Calculated properties

r²SCAN run on orthorhombic NiGe finished: incompressibility = 149 GPa